DFT results

Within r2SCAN+rVV10, Zr3AsTe3 (P21/m, No. 11) is found to have an arsenic electric field gradient (V_zz) of 1.36 ×10²¹ V/m², a η_Q(As) of 0.67, an As NQCC (absolute value) of 10.3 MHz and a maximum arsenic nuclear quadrupole resonance (NQR) frequency of 5.50 MHz. Within r2SCAN meta-GGA, Ni2TiY (P4/mmm, No. 123) is found to have an yttrium electric field gradient (V_zz) of -13.4 ×10²¹ V/m², a η_Q(Y) of 0.00, a titanium electric field gradient (V_zz) of 3.32 ×10²¹ V/m², a η_Q(Ti) of 0.00, a Ti NQCC (absolute value) of 19.9 MHz and a maximum titanium nuclear quadrupole resonance (NQR) frequency of 4.25 MHz. Within r2SCAN meta-GGA, Mn3MoTi2 (P4/mmm, No. 123) is found to have a titanium electric field gradient (V_zz) of -0.05 ×10²¹ V/m², a η_Q(Ti) of 0.00, a Ti NQCC (absolute value) of 0.288 MHz, a maximum titanium nuclear quadrupole resonance (NQR) frequency of 0.062 MHz, a molybdenum electric field gradient (V_zz) of 0.53 ×10²¹ V/m² and a η_Q(Mo) of 0.00. Within r2SCAN meta-GGA, Ga3Pt4CaSr2 (P-4m2, No. 115) is found to have a strontium electric field gradient (V_zz) of 2.50 ×10²¹ V/m², a η_Q(Sr) of 0.95, a Sr NQCC (absolute value) of 18.5 MHz, a maximum strontium nuclear quadrupole resonance (NQR) frequency of 2.84 MHz, a calcium electric field gradient (V_zz) of 2.58 ×10²¹ V/m² and a η_Q(Ca) of 0.00. Within r2SCAN+rVV10, CuPS4 (C2/c, No. 15) is found to have a copper electric field gradient (V_zz) of -6.93 ×10²¹ V/m², a η_Q(Cu) of 0.17, a Cu NQCC (absolute value) of 36.9 MHz, a maximum copper nuclear quadrupole resonance (NQR) frequency of 18.5 MHz, a phosphorus electric field gradient (V_zz) of -0.74 ×10²¹ V/m² and a η_Q(P) of 0.38. Mn2CaSr4O6S2 (P-4m2, No. 115) was studied in r2SCAN meta-GGA, where its calcium electric field gradient (V_zz) equals -3.36 ×10²¹ V/m², its η_Q(Ca) equals 0.00, its Ca NQCC (absolute value) equals 3.31 MHz, its maximum calcium nuclear quadrupole resonance (NQR) frequency equals 0.710 MHz, its manganese electric field gradient (V_zz) equals -3.28 ×10²¹ V/m² and its η_Q(Mn) equals 0.02. AlPtCaSr (R3m, No. 160) was studied in r2SCAN+rVV10, where its strontium electric field gradient (V_zz) equals -1.72 ×10²¹ V/m², its η_Q(Sr) equals 0.00, its Sr NQCC (absolute value) equals 12.7 MHz, its maximum strontium nuclear quadrupole resonance (NQR) frequency equals 2.11 MHz, its calcium electric field gradient (V_zz) equals 0.44 ×10²¹ V/m² and its η_Q(Ca) equals 0.00. KRb3Cs2Br6 (C2/m, No. 12) was studied in r2SCAN+rVV10, where its cesium electric field gradient (V_zz) equals 1.38 ×10²¹ V/m², its η_Q(Cs) equals 0.81, its Cs NQCC (absolute value) equals 0.114 MHz, its maximum cesium nuclear quadrupole resonance (NQR) frequency equals 0.023 MHz, its potassium electric field gradient (V_zz) equals 0.35 ×10²¹ V/m² and its η_Q(K) equals 0.46. RbMnScS3 (Cmcm) was studied in r2SCAN meta-GGA, where its rubidium electric field gradient (V_zz) equals 3.76 ×10²¹ V/m², its η_Q(Rb) equals 0.34, its Rb NQCC (absolute value) equals 12.1 MHz, its maximum rubidium nuclear quadrupole resonance (NQR) frequency equals 6.18 MHz, its manganese electric field gradient (V_zz) equals -3.31 ×10²¹ V/m² and its η_Q(Mn) equals 0.24. Within r2SCAN meta-GGA, ScPtRa2O6 (Fm-3m, No. 225) is found to have a radium electric field gradient (V_zz) of 0.00 ×10²¹ V/m², a platinum electric field gradient (V_zz) of 0.00 ×10²¹ V/m², a scandium electric field gradient (V_zz) of 0.00 ×10²¹ V/m², an oxygen electric field gradient (V_zz) of 11.9 ×10²¹ V/m², a η_Q(O) of 0.00 and an O NQCC (absolute value) of 7.38 MHz. Y3Al2Ge4 (P-1) was studied in r2SCAN meta-GGA, where its aluminum electric field gradient (V_zz) equals 1.14 ×10²¹ V/m², its η_Q(Al) equals 0.96, its Al NQCC (absolute value) equals 4.03 MHz and its maximum aluminum nuclear quadrupole resonance (NQR) frequency equals 1.07 MHz. Within r2SCAN meta-GGA, NpSr2NaO6 (P21/c, No. 14) is found to have a sodium electric field gradient (V_zz) of -0.30 ×10²¹ V/m², a η_Q(Na) of 0.45, a Na NQCC (absolute value) of 0.760 MHz, a maximum sodium nuclear quadrupole resonance (NQR) frequency of 0.393 MHz, a strontium electric field gradient (V_zz) of -4.83 ×10²¹ V/m² and a η_Q(Sr) of 0.57. Within r2SCAN meta-GGA, V2WCr (P4/mmm) is found to have a chromium electric field gradient (V_zz) of -0.84 ×10²¹ V/m², a η_Q(Cr) of 0.00, a Cr NQCC (absolute value) of 3.05 MHz and a maximum chromium nuclear quadrupole resonance (NQR) frequency of 1.53 MHz. cubic perovskite HfPbO3 was studied in r2SCAN meta-GGA, where its lead electric field gradient (V_zz) equals 0.00 ×10²¹ V/m², its hafnium electric field gradient (V_zz) equals 0.00 ×10²¹ V/m², its oxygen electric field gradient (V_zz) equals -2.24 ×10²¹ V/m², its η_Q(O) equals 0.00, its O NQCC (absolute value) equals 1.39 MHz and its maximum oxygen nuclear quadrupole resonance (NQR) frequency equals 0.416 MHz. Within r2SCAN meta-GGA, InScMnS4 (Imma, No. 74) is found to have a manganese electric field gradient (V_zz) of 1.53 ×10²¹ V/m², a η_Q(Mn) of 0.24, a Mn NQCC (absolute value) of 12.2 MHz, a maximum manganese nuclear quadrupole resonance (NQR) frequency of 3.62 MHz, a scandium electric field gradient (V_zz) of -0.58 ×10²¹ V/m² and a η_Q(Sc) of 0.53. SnGa2Y2 (Cmmm, No. 65) was studied in r2SCAN meta-GGA, where its tin electric field gradient (V_zz) equals 10.2 ×10²¹ V/m² and its η_Q(Sn) equals 0.63.